formula, system, method, remark, result
bare C54-TiSi2(001), "surface Si atom (bonded to 2 Si and 4 Ti, and to Si of the adsorbate; 0.2 Å below the adsorbate-free surface's top heavy atom) beside intact adsorbed SiH2(NHtBu)2, coverage 0.64 per nm²", r2SCAN+rVV10, "the thin slab distorts; the surface is metastable, as it has a lower form; at best metastable, as a reacted form is lower", shortest bond length Si-Si 2.39 Å; longest bond length Si-Si 2.45 Å; shortest bond length Si-Ti 2.50 Å; longest bond length Si-Ti 2.85 Å; bond length Si-Si (to the adsorbate) 2.39 Å
clean Si(100)-p(2×2) with buckled dimers, "surface Si atom (bonded to 3 Si, and to W of the adsorbate; 0.2 Å below the adsorbate-free surface's top heavy atom; one of 2 alike) beside reacted WCl5 (split into Cl3W (on Si) and 2 × Cl (on Si)), at a coverage of 0.85/nm²", r2SCAN+rVV10, other products may be lower, shortest bond length Si-Si 2.35 Å; longest bond length Si-Si 2.45 Å; bond length Si-W (to the adsorbate) 2.57 Å